Compound	Symmetry	Case	Functional	Result
tetragonal Ga5VTi4	P4/mmm, tetragonal	-	PBEsol	volume 14.7 Å³ per atom
Ca2ScSbO6	P21/c	(010) surface, 8.5 Å film	PBEsol	electron affinity 3.92 eV